Within HISS, an As dangling bond backed by one each of Al, Ga and In, with an O atom added, near the interface of Al$_{2}$O$_{3}$ on As-terminated In$_{0.5}$Ga$_{0.5}$As(001) (within In$_{0.5}$Ga$_{0.5}$As at 0.8 Å from interface 2, formed by Al$_{2}$O$_{3}$ and the lower In$_{0.5}$Ga$_{0.5}$As(001) surface terminated by arsenic) (remark: one site in one model; a metastable level in HSE06; a lower structure may be missing; the passivant also bonds to other atoms; the same calculation in HSE06 missed its lab check) is found to have a Fermi level position above the In$_{0.5}$Ga$_{0.5}$As VBM where the stable charge state changes between +1 and 0 of 0.68 eV and a Fermi level position above the In$_{0.5}$Ga$_{0.5}$As VBM where the stable charge state changes between 0 and -1 of 0.43 eV.